{"compound": "Al(HPO4)(H2PO4)·H2O", "space_group": "P21/c", "method": "r²SCAN+rVV10", "m_n* at 2° to the bc-plane normal [m0]": 0.49, "m_e* perpendicular to that axis [m0]": 0.51}
{"compound": "RbLuZnS3", "space_group": "Cmcm, #63", "method": "r²SCAN+rVV10", "ΔE_f [eV per atom]": -1.74}
{"compound": "Ti3Nb2Pt", "space_group": "Cmmm, #65", "method": "r2SCAN meta-GGA", "R(450 nm) [%]": 56, "R(550 nm) [%]": 61, "R(633 nm) [%]": 61, "R(650 nm) [%]": 62}
{"compound": "PON3F2", "space_group": "P-1", "method": "r²SCAN+rVV10", "energy separation ΔE to the next valence band [eV]": 0.01}